When Cu3BaS3 in Pm-3n, #223 (element: Ba) is calculated with DFT-r2SCAN, the lowest r2SCAN phonon frequency among zone-center optical and cell-doubling modes is 6 cm-1.